At the r2SCAN+rVV10 with HSE06 band edges level, CdCl2 on GaS shows an electron barrier from the lower sheet into the upper of -0.0313 eV. According to r2SCAN+rVV10 with HSE06 band edges, MoSe2 on PtTeSe (remark: this method failed a lab check: barrier for holes) has a hole barrier from the lower sheet into the upper of 0.0389 eV. At the r2SCAN+rVV10 level, P-4m2 CdZnTe2(100) [zincblende (110)] on Fddd RuAl2(111), fit 2 shows a work of separation of 1.19 J/m², a shortest distance across of 2.54 Å and an interface dipole of 0.493 eV. According to r2SCAN+rVV10 with HSE06 band edges, NdCd(111) deposited on Sb2TeSe2(0001) (remark: this method failed a lab check: a barrier's change between two metals on one substrate; 4f levels left out) has a hole barrier of 0.670 eV. According to r2SCAN+rVV10, a Pt(111) coating on TiO2(101) (rutile type) (remark: this method failed a lab check: a work of adhesion's change between two substrates) has a work of separation of 1.06 J/m², a work of adhesion (at most twice the metal's surface energy) of 1.06 J/m² and a contact angle of 120 degrees. According to r2SCAN+rVV10 with HSE06 band edges, RuSb2(101)/BaSnO3(100) has a valence offset (film less substrate) of 2.81 eV and a conduction offset (film less substrate) of 0.747 eV. According to r2SCAN+rVV10, Cmcm ScSi(010) on F-43m AlAs(110) (remark: this method failed a lab check: work of separation) has a work of separation of 1.44 J/m². At the r2SCAN+rVV10 level, a ZnSe(111)B/SrZn2P2(0001) stack, coincidence cell 2 shows a work of separation of 1.02 J/m², a shortest distance across of 2.23 Å and an interface dipole of -0.692 eV. At the r2SCAN+rVV10 level, Fm-3m Pb(100) on Pmc21 AlInN2(100) [wurtzite (11-20)] (remark: this method failed a lab check: work of separation) shows a work of separation of 1.39 J/m². At the r2SCAN+rVV10 level, a K2MgH4(001)/BaSnO3(100) stack, coincidence cell 3 shows a work of separation of 1.47 J/m², a shortest distance across of 1.83 Å and an interface dipole of -3.17 eV. At the r2SCAN+rVV10 with HSE06 band edges level, ε-GaSe(0001)/hexagonal GaN(0001)A shows a valence offset (film less substrate) of 2.23 eV and a conduction offset (film less substrate) of 0.809 eV. At the r2SCAN+rVV10 with HSE06 band edges level, PtS(101)/monoclinic BiVO4(010) shows a valence offset (film less substrate) of 1.96 eV and a conduction offset (film less substrate) of 0.388 eV.